Calculated properties

formula; symmetry; system; method; remark; result
(111) surface of silicon with one H atop every top-layer Si atom; -; etch step (*Si)GeH(OH)2 → *SiH + Ge(OH)2(g) (Ge(OH)2 leaving), surface area of 1.15 nm² per cell; r2SCAN+rVV10; -; "r(Si-H) at the TS, bond formed 1.84 angstrom; Ge-H separation at the saddle point (bond broken in the reaction) 1.79 angstrom; Ge-Si separation at the saddle point (bond broken in the reaction) 2.38 angstrom; lower bound on the imaginary frequency of the transition state 272 cm-1"
CaMgPd; Pnma, #62; crystal structure from r2SCAN, cell edges b, a, c in order of increasing length; r2SCAN+SOC; -; "ballistic conductance per unit area across the (001) plane 0.409 ×10¹⁵ S/m²; ballistic conductance per unit area across the (100) plane 0.429 ×10¹⁵ S/m²; ballistic conductance per unit area across the (010) plane 0.449 ×10¹⁵ S/m²; ballistic conductance per unit area across the (110) plane 0.482 ×10¹⁵ S/m²; ballistic conductance per unit area across the (101) plane 0.422 ×10¹⁵ S/m²; ballistic conductance per unit area across the (011) plane 0.461 ×10¹⁵ S/m²"
monoclinic HfO2; P21/c; interstitial N next to interstitial N, in its lowest form at each charge; DFT-HSE06; not checked against measurements; "V_rel (q = +4, EF = VBM) 13.0 Å^3; Ω_rel for q = +4 with EF at the conduction-band minimum 13.3 Å^3; biaxial strain coefficient of the formation energy ((001) plane, tensile strain positive) in charge state +4, Fermi energy at the valence-band maximum -237 meV/%; first derivative of the defect formation energy with respect to tensile strain, [100] uniaxial stress, q = +4, Fermi level pinned at the top of the valence band -58 meV/%"
formation of cyclo[C(CH3)N(CH3)SiN(CH3)]* and H* from cyclo[C(CH3)N(CH3)SiHN(CH3)]* on the Co(0001) facet; -; -; rev-vdW-DF2; not checked against measurements; surface reaction energy ΔE, each adsorbate in its own cell -0.20 eV